Simulation summary

We ran DFT-PBE on cubic BaCl2 (space group Fm-3m) and found that its longitudinal sound velocity v_l (polycrystalline) is 3.636 km/s, its polycrystalline transverse sound velocity is 1.851 km/s and its θ_D from elastic constants is 191.4 K.
We ran PET-OMAD-S (machine-learned potential) on cubic Mg₃P₄Sb₂ (space group #215) and found that its longitudinal sound velocity v_l (polycrystalline) is 4.414 km/s, its polycrystalline transverse sound velocity is 1.504 km/s and its θ_D from elastic constants is 174.1 K.
When cubic Be₄CdCu (space group #216) is calculated with SevenNet-0 (machine-learned potential), the longitudinal sound velocity v_l (polycrystalline) is 5.746 km/s, the polycrystalline transverse sound velocity is 2.566 km/s and the θ_D from elastic constants is 393.9 K.
When half-Heusler NiSiTi is calculated with PET-OMat-S (machine-learned potential), the longitudinal sound velocity v_l (polycrystalline) is 7.088 km/s, the polycrystalline transverse sound velocity is 4.178 km/s and the θ_D from elastic constants is 565.9 K.